First-principles data

| formula | symmetry | functional | interband part of Im ε(ω) at a photon energy of 3 eV | interband part of Im ε(ω) at a photon energy of 5 eV |
|---|---|---|---|---|
| Ga4ZnAg3Ca2 | P-4m2 | r2SCAN meta-GGA | 6.0 | 4.3 |